## orthorhombic PtTe5 (No. 65), (100) surface, 8.2 Å film
MS-B86bl results
work function: 4.62 eV

## monoclinic HfS3 (No. 11), C substituting for S (C_S) (site 2 of 3), 1 in 24
SOGGA results
remark: doubtful: it includes the strain energy of another functional's geometry
substitution energy: 4.18 eV

## TiPtAu, thin (001)-oriented layer, about 8 Å thick (on the ordered crystal's own axes), with Zn for the outermost Au
BEEF-vdW results
work function: 4.45 eV

## tetragonal ordered LaFeGe0.5Si0.5 (No. 99), neutral antisite Ge on the Si sublattice (Ge_Si), 24-atom cell, from the pure elements
r²SCAN results
formation energy: 0.24 eV

## monoclinic ordered In0.6Ga0.4As0.4Sb0.6 (No. 5), N substituting for As (N_As) (next to 4 In), 1 in 6
SCAN+rVV10 results
theoretical gap between filled and empty levels: 0.000 eV

## Hf2CS (R3m), N substituting for S, 11.1% N
HSE results
density of states within about 0.4 eV of the Fermi level: 0.118 states/eV per atom

## orthorhombic Ta2MoN3 (No. 26), neutral N-site vacancy (V_N) (next to 2 Mo and 3 Ta), 24-atom cell, from the pure elements
r2SCAN+SOC results
remark: doubtful: it includes the strain energy of another functional's geometry
formation energy: 2.03 eV

## Cs4Au2AsP (Amm2)
GGA-PBEsol results
formation energy: -0.48 eV per atom